Task: estimate the transition-state theory on ωB97M-V//r2SCAN+rVV10 result for the reaction [C4H12NSi]* + Ru(chd)(CO)3 → [C4H12NSi]Ru(chd)(CO)2* + CO (Ru(chd)(CO)3 = tricarbonyl(1,3-cyclohexadiene)ruthenium) at a full inhibitor layer of bis(dimethylamino)dimethylsilane (bound by SiMe2(NMe2)2 + H* → SiC4H12N* + C2H7N; 2.1 per nm²) on amorphous SiO2 with 4.1 OH per nm² (1.45 nm² cell, gas at 10 Pa) (remark: not checked against measurements; an unconfirmed saddle; one patch of a glass that a learned potential made; the slab has a lower form; with estimated vibrations).
Answer: Arrhenius activation energy for reaction from the adsorbed state (250 °C) 1.87 eV, log10(k/s⁻¹) from the adsorbed state at 250 °C -4.1, base-10 logarithm of the reverse rate coefficient in s⁻¹ at 250 °C 6.0 and log10 of the reactive sticking coefficient at 250 °C -15.4

Task: estimate the transition-state theory on rev-vdW-DF2//r2SCAN+rVV10 result for the reaction Ru(dmbd)(CO)3 → Ru(dmbd)(CO)2* + CO (Ru(dmbd)(CO)3 = tricarbonyl(2,3-dimethylbutadiene)ruthenium) on OH- and NH-terminated β-Si3N4(0001) (6.0 OH/nm², 6.0 NH/nm²) (1.50 nm² cell, gas at 10 Pa) (remark: this method missed its lab check on sticking probabilities; the slab has a lower form; with estimated vibrations).
Answer: Arrhenius activation energy for reaction from the adsorbed state (250 °C) 1.54 eV, log10(k/s⁻¹) from the adsorbed state at 250 °C -1.4, base-10 logarithm of the reverse rate coefficient in s⁻¹ at 250 °C 11.1 and log10 of the reactive sticking coefficient at 250 °C -15.6

Task: estimate the transition-state theory on rev-vdW-DF2//r2SCAN+rVV10 result for the reaction Ta(NMe2)5 → C10H29N5Ta* + H* (by C-H scission; Ta(NMe2)5 = pentakis(dimethylamido)tantalum) at a full inhibitor layer of butanethiol (bound by BuSH → C4H9S* + ½ H2; 5.7 per nm²) on clean (0001) surface of ruthenium (1.57 nm² cell, gas at 10 Pa) (remark: not checked against measurements; a surface atom is drawn up, over an unknown barrier; from a constrained structure, not a true saddle; with estimated vibrations).
Answer: Arrhenius activation energy for reaction from the adsorbed state (250 °C) 6.39 eV, log10(k/s⁻¹) from the adsorbed state at 250 °C -52.0 and log10 of the reactive sticking coefficient at 250 °C -67.3

Q: What does transition-state theory on rev-vdW-DF2//r2SCAN+rVV10 give for the reaction [C5H14NSi]* + Mo(NtBu)2(NMe2)2 → NMe2* + [C5H14NSi]Mo(NtBu)2(NMe2)* (Mo(NtBu)2(NMe2)2 = bis(tert-butylimido)bis(dimethylamido)molybdenum) at a full inhibitor layer of (dimethylamino)trimethylsilane (bound by SiMe3(NMe2) → SiC5H14N* + ½ H2; 2.0 per nm²) on clean (110) surface of tungsten (1.48 nm² cell, gas at 10 Pa) (remark: not checked against measurements; its electronic state is in doubt; with estimated vibrations)?
A: The Arrhenius activation energy for reaction from the adsorbed state (250 °C) is 2.19 eV, the log10(k/s⁻¹) from the adsorbed state at 250 °C is -11.8 and the log10 of the site-normalized forward reaction rate in s⁻¹ at 250 °C, treating the reaction as irreversible is -22.8.

Task: estimate the transition-state theory on rev-vdW-DF2//r2SCAN+rVV10 result for the reaction O-H* + TiCl4 → O-TiCl3* + HCl on amorphous Al2O3 with 7.2 OH per nm² (1.11 nm² cell, gas at 10 Pa) (remark: this method missed its lab check on sticking probabilities; one patch of a glass that a learned potential made; other bonds change too; the slab has a lower form; with estimated vibrations).
Answer: Arrhenius activation energy for reaction from the adsorbed state (250 °C) 0.52 eV, log10(k/s⁻¹) from the adsorbed state at 250 °C 7.0, base-10 logarithm of the reverse rate coefficient in s⁻¹ at 250 °C 8.5 and log10 of the reactive sticking coefficient at 250 °C -0.1